C [Fd-3m]
functional: rSCAN
B0: 455 GPa
observed: bulk modulus = 442 GPa (diamond)

Nb [Im-3m]
functional: DFT-PBE
remark: doubtful
DOS within ~0.4 eV of EF: 1.410 states/eV per atom

TiGeO4 [Pnc2], Bi-for-Ti substitution (Bi(Ti)), substitution level 1/4
functional: DFT-HSE06
computed largest gap near EF: 1.429 eV
computed E_gap (HOMO-LUMO): 0.000 eV

YVS6 [Pm], sheet, 1 layer
functional: rev-vdW-DF2
average nearest-neighbour interatomic distance: 2.291 angstrom
out-of-plane distance between the outermost atoms: 6.325 angstrom
length of lattice vector a: 3.397 angstrom
cell parameter along the b axis: 5.101 angstrom